Y3ScGaInN6 (space group Cm); PET-MAD-S 1.6 (machine-learned potential); volume 13.0 Å³/atom